Within HSE06//r²SCAN+rVV10, the reaction NH3(g) → N(surface) + 3/2 H2(g) on bare buckled-dimer Ge(100), p(2×2) cell, following nitrogen adsorption to 6.3 × 10¹⁴ cm⁻² (1.28 nm² cell) (remark: r2SCAN+rVV10 missed its lab check on metals; a rebuilt layer, which a real surface needn't reach) is found to have an average reaction energy from zero to this coverage of 1.43 eV. Nb on Ni's site next to a vacancy of Ni in MnP-type NiSi [Pnma] (in the lowest form on its migration path) was studied in DFT-PBEsol (remark: a rival form or path lies close; not checked against measurements), where its lowest eigenvalue of the elastic dipole tensor (positive for lattice expansion) equals 2.6 eV, its second-largest principal component of the elastic dipole tensor (positive if the defect expands the lattice) equals 5.1 eV and its largest principal value of the elastic dipole tensor (positive for lattice expansion) equals 9.8 eV. Within PBEsol + Boltzmann transport with a constant relaxation time, WC-type MoC (r2SCAN structure) (remark: the same calculation in r2SCAN missed its lab check on Hall coefficients for a constant mean free path) is found to have an ordinary Hall coefficient for B ∥ a and ω_cτ ≪ 1 at 295 K (R_H < 0 for electrons) of 5.24 ×10⁻¹⁰ m³/C, a 295 K low-field ordinary Hall coefficient (B along c, electrons negative, holes positive) of 7.34 ×10⁻¹⁰ m³/C and an orientationally averaged weak-field ordinary Hall coefficient at 295 K of 5.94 ×10⁻¹⁰ m³/C. Within DFT-HSE06, Pt on Si's site in diamond cubic Si [Fd-3m] (charge +1, spin 1/2, about C3v symmetry, nucleus: Si with 4 Si at 2.35 to 2.36 Å, 3.8 Å from the atom with the most spin, mean of 3 alike) (remark: the isotropic part lacks core polarization) is found to have an isotropic part of the ²⁹Si hyperfine tensor of -16.4 MHz and a ²⁹Si dipolar hyperfine coupling T (A∥ = a_iso + 2T) of -4.05 MHz. Within r²SCAN+rVV10, the reaction SiMe3Cl → SiMe3* + Cl* (dissociative adsorption) on clean alpha-Al2O3 (0001) (1.37 nm² cell) is found to have a Bader net atomic charge on the reacting O atom, transition state of -1.69 e, a Bader net atomic charge on the reacting Al atom, transition state of 2.57 e, a Bader net atomic charge on the reacting Si atom, transition state of 2.80 e and a Bader net atomic charge on the reacting Cl atom, transition state of -0.79 e. gaseous TiCl(OH)3 (name: chlorotrihydroxotitanium) was studied in ωB97M-V//ωB97X-D3(BJ), where its ΔE for cation relaxation from the neutral equilibrium structure equals -0.61 eV and its change in anion energy upon geometry optimization from the neutral structure equals -1.07 eV. Within HSE06 + Boltzmann transport with a constant relaxation time, Ru2B3 [P6_3/mmc] (r2SCAN structure) (remark: the same calculation in r2SCAN missed its lab check on Hall coefficients for a constant mean free path; a component's sign depends on the scattering that is assumed) is found to have an ordinary Hall coefficient for B ∥ a and ω_cτ ≪ 1 at 295 K (R_H < 0 for electrons) of 3.40 ×10⁻¹⁰ m³/C, a 295 K low-field ordinary Hall coefficient (B along c, electrons negative, holes positive) of 0.702 ×10⁻¹⁰ m³/C and an orientationally averaged weak-field ordinary Hall coefficient at 295 K of 2.50 ×10⁻¹⁰ m³/C. Within DFT-PBEsol, B-doped wurtzite Al0.67Sc0.33N with B on 12.5% of cation sites (stress-free, one quasi-random Al26Sc16B6N48 cell, uniform polarization reversal through the layered hexagonal structure) (remark: not checked against measurements) is found to have a polarization reversal barrier of 159.1 meV per formula unit and a relative energy of the reversed state (initial state = 0, dopants not redistributed) of 39.0 meV per formula unit. W at a substitutional site in face-centered cubic Au was studied in RPBE (remark: the same calculation in PBEsol missed its lab check), where its diagonal component of the isotropic elastic dipole tensor, P_11 = P_22 = P_33 (positive for lattice expansion) equals -1.4 eV. Within ωB97M-V/C-PCM//B3LYP-D4, the aqueous cleavage of the Si-C bond of Si(OH)2F-CH2SiH3 (a cluster model of SiC or SiCO) by OH⁻ (3 further explicit waters, etchant at 1 mol/L, associative path) (remark: this method missed its lab check) is found to have a Gibbs energy change ΔG for forming the prereaction complex from the separated reactants at 25 °C of -23.1 kJ mol⁻¹, a ΔG‡(TS1) relative to separated reactants (Si–O formation + 2 H transfers, 25 °C) of 28.2 kJ mol⁻¹, a Gibbs free energy of the intermediate (adduct) relative to the separated reactants at 25 °C of -7.4 kJ mol⁻¹, a ΔG of TS2 vs. separated reactants (Si–C cleavage + H transfer, 25 °C) of 86.0 kJ mol⁻¹ and a Gibbs energy ΔG of the post-reactive complex relative to the reactants at infinite separation (25 °C) of -96.8 kJ mol⁻¹. the elementary step BH3* → BH2* + H* on (CH3)3CN-covered Mo(110) with 1.7 preadsorbed (CH3)3CN per nm² (1.75 nm² cell) was studied in RPBE//rev-vdW-DF2 (remark: the clean surface's cell may differ in width), where its transition-state energy relative to that on the clean surface, both referenced to the gas phase equals -0.05 eV. Sn(OH)3–OSn(OH)3 in an aqueous environment (before any attack on the bond shown by the dash) was studied in ωB97M-V/SMD//B3LYP-D4, where its Wiberg bond order (WBO) of the tin–oxygen bond to the leaving group equals 0.71, its IAO net charge q(Sn) of the central atom equals 2.04 e, its leaving O atom charge (IAO) equals -1.03 e, its HOMO energy level (E_HOMO) equals -11.376 eV and its LUMO level (possibly a diffuse orbital) equals -0.592 eV. Within LC-ωPBE-D3(BJ)/SMD//B3LYP-D4, OH⁻ attack on a Si(OH)F2-OSi(OH)3 cluster representing SiO2 with Si–O bond rupture in aqueous medium (3 further explicit waters, etchant at 1 mol/L, associative path) (remark: this method missed its lab check; the change with temperature is unreliable) is found to have a log10 of the pseudo-first-order Eyring rate constant per bond in s⁻¹ at 80 °C and 1 mol/L etchant of 4.2. Within ωB97M-V//ωB97X-D3(BJ), gaseous Al(OMe)3 (name: trimethoxoaluminium) (remark: not checked against measurements; the ion is at best metastable) is found to have an adiabatic electron affinity E_ea of -0.03 eV and an anion VDE of 1.07 eV. the gas-phase reaction Ni(vtms)(CO)3 → Ni(vtms)(CO)2 + CO (vtms: vinyltrimethylsilane) was studied in ωB97M-V//PBE0-D3(BJ) (remark: this method missed its lab check), where its bond dissociation enthalpy at 298 K equals 53.5 kJ mol⁻¹, its reaction free energy at 298 K and 1 bar equals 8 kJ mol⁻¹, its reaction free energy at 500 K and 1 bar equals -23 kJ mol⁻¹ and its reaction free energy at 700 K and 1 bar equals -54 kJ mol⁻¹. Within rev-vdW-DF2, an isolated molybdenum adatom on Ru(0001) at full hydrogen coverage of the fcc hollows (remark: the same calculation in r2SCAN+rVV10 missed its lab check on barriers; the adatom is metastable, as it's lower once it enters or rearranges the surface; it may sink or react before it hops) is found to have a lowest hopping diffusion barrier of 0.640 eV. An O atom (neighbours Ga at 1.81 Å (which has 4 O), Ga at 1.81 Å (4 O); 2.89 Å from the defect) at an O vacancy (charge 0; the missing O was bonded to 3 Ga; nearest metals Ga at 1.4 Å, Ga at 1.5 Å, Ga at 2.3 Å, Ga at 3.2 Å and Ga at 3.6 Å) in Ga2O3 in the amorphous phase was studied in HSE06 on r²SCAN geometries (remark: such values missed their lab check; a learned potential made the glass), where its oxygen-17 quadrupolar coupling C_Q equals 5.43 MHz and its asymmetry parameter of the nuclear quadrupole interaction equals 0.73. Er-doped anatase TiO2 with 2 Er substituting for Ti and 1 oxygen vacancy per 8 formula units (lowest arrangement found, stress-free, space group P1, the ideal anatase cell's axes a ≤ b) was studied in r²SCAN+rVV10 (remark: not checked against measurements; the anatase cell is probably only metastable; the anatase cell is partly reconstructed; an anion lies between two sites, so this means little; includes local shifts around the defects), where its average Ti polar off-centering along a equals 0.050 Å, its mean Ti polar displacement along the b axis equals 0.002 Å, its average polar displacement of Ti along c equals 0.052 Å and its ionic polarisation using formal charges equals 13.0 μC cm⁻². TaF5 adsorbed on bare Co(0001) (coverage 1.19 per nm², intact) was studied in r²SCAN+rVV10, where its adsorption-induced deformation energy of the surface equals 0.13 eV, its adsorbate contribution to the deformation energy equals 1.52 eV, its interaction energy of adsorbate and substrate frozen in their adsorbed geometries equals -2.63 eV, its change in nonlocal dispersion energy on adsorption equals -0.47 eV, its zero-point vibrational energy difference upon adsorption equals -0.01 eV and its top harmonic vibrational wavenumber of the adsorbate equals 667 cm^-1. Within DD-RSH-CAM, Cr on Si's site in α-quartz SiO2 [P3221] is found to have a nearest-neighbour Cr–O distance, charge state -1 of 1.83 Å, a Cr dopant offset from the lattice site at q = -1 of 0.27 Å, a nearest-neighbour Cr–O distance, charge state -2 of 1.97 Å and a Cr dopant offset from the lattice site at q = -2 of 0.24 Å. Si on N's site next to interstitial O in β-Si3N4 [P63/m] (charge 0, spin 1/2, on the N site with 3 Si at a mean 1.74 Å, about C1 symmetry, nucleus: Si with 1 O at 1.65 Å and 3 N at 1.70 to 1.81 Å, 2.64 Å from the atom with the most spin) was studied in DFT-HSE06 (remark: this charge is never the stable one), where its spin density integrated over the atom's Voronoi cell equals 0.040 electrons, its atomic p spin population ρ_p (PAW sphere) equals 0.005 electrons and its integrated d spin density inside the atomic PAW sphere equals 0.008 electrons. Within ωB97M-V//ωB97X-D3(BJ), AgCl(CO)⁺ → Cl⁺ + Ag(CO) in the gas phase (remark: not checked against measurements) is found to have an energy of dissociation at 0 K of 7.49 eV. Within PBE0-D3(BJ), the gas-phase reaction NbF4(NEt2) → NbF4 + NEt2 is found to have a Nb-N bond length to the leaving ligand in the reactant of 1.903 Å, a sum of Wiberg-Mayer bond orders to the leaving ligand of 1.19, a relaxed force constant (1/compliance constant) of the scissile bond of 415 N/m, a net Bader charge on the leaving group in the reactant of -0.29 e and a vertical bond dissociation energy, electronic energy only of 408 kJ mol⁻¹. Within DFT (LDA), an α-PbO2-type TiO2 supercell (16 formula units) containing 1 Pb on the Ti sublattice and 1 oxygen vacancy (lowest arrangement found, stress-free) (remark: the same calculation in r2SCAN+rVV10 missed its lab check; the rutile cell is partly reconstructed; the rutile cell can't hold a distortion that may lower it; the α-PbO2-type cell is partly reconstructed; these methods wrongly put other TiO2 phases below rutile; the α-PbO2-type cell's phonons weren't tested) is found to have an E_rel (rutile reference) of -61.4 meV per formula unit. the gas-phase dissociative ionization e⁻ + InI → In⁺ + I + 2 e⁻ was studied in B2GP-PLYP-D3(BJ)//ωB97X-D3(BJ) (remark: not checked against measurements), where its minimum energy thermochemically required for the reaction at 0 K equals 9.05 eV. the gas-phase dissociation BMe(OiPr) → B(OiPr) + CH3 was studied in PBE0-D3(BJ)//ωB97X-D3(BJ) (remark: not checked against measurements), where its ΔE_diss(0 K) equals 2.61 eV. Within B2GP-PLYP-D3(BJ)//ωB97X-D3(BJ), the gas-phase dissociation Sn(iPr)(NMe2)3 → Sn(iPr)(NMe2)2 + NMe2 (remark: not checked against measurements) is found to have a ΔE_diss(0 K) of 2.53 eV. the gas-phase dissociative electron attachment e⁻ + HNCO → NCO⁻ + H (parent molecule: isocyanic acid) was studied in PBE0-D3(BJ)//ωB97X-D3(BJ) (remark: not checked against measurements), where its minimum energy thermochemically required for the reaction at 0 K equals 1.24 eV. the gas-phase reaction SnMe2Cl2 → SnMeCl2 + Me was studied in a collision-limit estimate on r²SCAN-D4//PBE0-D3(BJ) (remark: not checked against measurements), where its common logarithm of an upper bound on the high-pressure-limit rate constant in s⁻¹ at 200 °C equals -9.7, its common logarithm of an upper bound on the high-pressure-limit rate constant in s⁻¹ at 300 °C equals -4.7 and its common logarithm of an upper bound on the high-pressure-limit rate constant in s⁻¹ at 400 °C equals -1.3. the polar Pca2₁ phase of Hf0.5Zr0.5O2 with 12.5 cat.% Al and compensating vacancies on 3.12% of O sites (stress-free, one quasi-random Hf14Zr14Al4O62 cell, single domain, axis 1 the long one and 3 along the polarization as counted from fluorite) was studied in r²SCAN+rVV10 (remark: not checked against measurements; the polar phase is strongly distorted; a more distorted form of the stress-free polar phase is lower; linear only in small strains), where its C11 equals 305 GPa, its C22 equals 376 GPa, its C33 equals 356 GPa, its C23 equals 121 GPa, its C13 equals 93 GPa and its C12 equals 122 GPa. The reaction aniline → aniline* (which only swaps a proton with the surface) on amorphous TiO2 with 4.1×10¹⁴ OH/cm² (1.46 nm² cell) was studied in r²SCAN+rVV10 (remark: one patch of a glass that a learned potential made; the saddle may be that of another motion), where its Bader net atomic charge of the reacting Ti at the saddle point equals 2.31 e, its Bader net atomic charge of the reacting O at the saddle point equals -1.20 e, its Bader net atomic charge of the reacting N at the saddle point equals -1.25 e and its Bader net atomic charge of the reacting H at the saddle point equals 0.62 e. Within RPBE//rev-vdW-DF2, CH2CH on Si-terminated NbSi2(10-12) (remark: the same calculation in rev-vdW-DF2 missed its lab check) is found to have an energy of formation from CH4(g) and H2(g) of 2.17 eV.